DFT results

[HSE] Al2TiO5 (dialuminium titanium pentaoxide) (P-1): computed least direct gap = 5.31 eV
[r2SCAN+U] AlCs2FeO4 (F-43m): volume = 18.2 Å³/atom
[r²SCAN] NaLiRh5CuAu4In20 (Cm): net magnetic moment = 0.00 μB/atom
[r²SCAN] CoIr2Mg2Ni (Ama2): volume = 14.5 Å³/atom